{"formula": "Pd₄Nb₅As₄", "case": "(110) slab, ~7 Å thick, outermost Pd replaced by Au", "xc": "GGA-PBEsol", "mean density of states in a window of roughly ±0.2 eV centred on EF [states/eV per atom]": 0.659}
{"formula": "W₃Nb₅(110) surface", "sg": "P4/mmm, no. 123", "case": "6.8 Å thin film", "xc": "r²SCAN", "calculated E_gap [eV]": 0.0}